Simulation summary

* TaGeW2Si2 (space group Amm2), at p = 5 GPa: PBEsol V/N 14.5 Å^3/atom
* Pt4In3Sn (space group I4/mmm): optPBE-vdW V/N 18.8 Å^3/atom